formula	space group	system	method	result
monoclinic BeP₂(111̄) slab	C2/c	top layer Be₃P₃, then BeP₅, from the bulk band edges	r2SCAN meta-GGA	electron affinity 4.03 eV
hexagonal MnAl₂Si(101̄1) slab	P6₃/mmc	top layer Al, then AlSi	r2SCAN meta-GGA	surface energy 1.62 J/m2